Simulation summary

[HSE06 hybrid DFT] baddeleyite-type HfO₂, Cu_Hf, total spin moment of 1 μB in the -2 charge state and 0 μB in the -3 charge state (remark: such energies were too low in their lab check): vertical emission energy for radiative electron capture at charge state -2 = 0.25 eV, vertical optical transition energy for electron ionization at q = -3 = 2.46 eV